LAK on r2SCAN geometries gives an O atom (bonded to 2 In and 1 Ga at 1.82 to 2.22 Å) in a-In–Ga–Zn–O with cation ratio In:Ga:Zn = 4:1:1 (defect-free quenched configuration #7) (remark: such values missed their lab check; a learned potential made the glass) an oxygen-17 quadrupolar coupling C_Q of 4.36 MHz.
HSE06+D3(BJ)//r2SCAN+rVV10 predicts that 6-atom In cluster on clean Ge(100), p(2×2) asymmetric-dimer reconstruction (putative global minimum, unreacted with the surface) (remark: the same calculation in r2SCAN+rVV10 missed its lab check; the flat form isn't level) has a binding energy per atom relative to isolated adatoms (positive = bound) of 0.43 eV, an E$_b$/n relative to isolated gas-phase atoms (positive = bound) of 2.86 eV and a reaction energy for dissociation into adsorbed fragments of 4 and 2 atoms of 0.46 eV.
rev-vdW-DF2 gives ligand loss from adsorbed Al(N(CH$_3$)$_2$)3Cl to adsorbed Al(N(CH$_3$)$_2$)2Cl plus adsorbed N(CH$_3$)$_2$ on D0₂₃ ZrAl$_3$(110) with Al termination (remark: this method missed its lab check) an E$_{TS}$ − E$_{IS}$, with the adsorbed reactant as initial state of 0.34 eV.
DFT (LDA) predicts that tetragonal (P42/nmc) Hf$_{0.5}$Zr$_{0.5}$O$_2$ co-doped with 6.25 at.% Sc and 6.25 at.% P (cation basis) (no applied stress, one SQS realization with cell contents Hf$_{14}$Zr$_{14}$Sc$_2$P$_2$O$_{64}$) (remark: not checked against measurements; the tetragonal cell is distorted, and is tetragonal only on average) has a shortest edge length of the pseudo-cubic unit cell of 5.013 Å, an intermediate pseudocubic lattice parameter of 5.039 Å and a longest pseudocubic lattice parameter of 5.115 Å.
LAK on r2SCAN geometries gives the 18 Zn atoms in a-In–Ga–Zn–O with cation ratio In:Ga:Zn = 1:2:1 (defect-free quenched configuration #8) (remark: such values missed their lab check; a learned potential made the glass) an absolute zinc-67 quadrupolar coupling C_Q averaged over all zinc atoms of 27.0 MHz, a magnitude of the ⁶⁷Zn quadrupole coupling constant C_Q averaged over the 14 atoms with 4 O nearest neighbors of 26.5 MHz and a magnitude of the ⁶⁷Zn quadrupole coupling constant C_Q averaged over the 3 atoms with 5 O nearest neighbors of 19.9 MHz.
r2SCAN+rVV10 gives a substrate-free ZrO$_2$ film with a thickness of 6 cation layers, cut parallel to the (001) plane of the polar Pca21 crystal (polar along c, 1×2 lateral cell, O²⁻ excess on the positive face and equal deficit on the negative face, each 1 per 53 Å²) (remark: not checked against measurements; it may have no barrier to the lower form; only metastable) a percent change in the distance between cation planes 2 and 3 with respect to the bulk (counting from the positively polarized surface) of -1.4 %, a percent change in the distance between cation planes 4 and 5 with respect to the bulk (counting from the positively polarized surface) of 0.3 % and a percent change in the distance between cation planes 5 and 6 with respect to the bulk (counting from the positively polarized surface) of 7.0 %.
DFT (r2SCAN) gives the C-Ge pair (C$_{Al}$–Ge$_{Al}$) in corundum (aluminum(III) oxide) (minimum-energy configuration at every charge state) (remark: not checked against measurements) a (2+/+) CTL above the VBM of 3.49 eV, a pressure coefficient of the (+2/+1) transition level relative to the valence band maximum of -18 meV/GPa and a pressure dependence of the (+2/+1) level depth below E$_C$, d(E$_C$ − E$_T$)/dP of 68 meV/GPa.
RPBE gives Hf at the Zr position in rock-salt zirconium(III) nitride (remark: not checked against measurements) an Ω$_{rel}$ of -0.6 Å3, a dE_f/dε for biaxial strain in the (001) plane, tension positive of 15 meV/% and a slope of defect formation energy vs. axial tensile strain, uniaxial stress in the [100] direction of 6 meV/%.